DFT results

compound	system	method	remark	transition level above valence band of amorphous Al2O3 (+1/-1) [eV]
H_i near the a-Al2O3/a-SiO2 interface	host a-SiO2, depth from interface 2: 4.3 Å, bonded neighbors: 1 O at q = +1, 1 Si at q = -1	r²SCAN	one site in one model; its depth differs with its charge; the same calculation in HSE06 missed its lab check	3.18